We ran optB88-vdW//r²SCAN+rVV10 on the reaction O-H* + Ru(EtCp)(NC4H4) → O-Ru(EtCp)* + pyrrole (Ru(EtCp)(NC4H4) = (ethylcyclopentadienyl)(pyrrolyl)ruthenium) on OH-terminated a-MoO3 (4.1 OH/nm²) as a model for molybdenum native oxide (1.46 nm² cell) (remark: not checked against measurements; one patch of a glass that a learned potential made) and found that its reaction energy between isolated reactants and isolated products is -0.72 eV.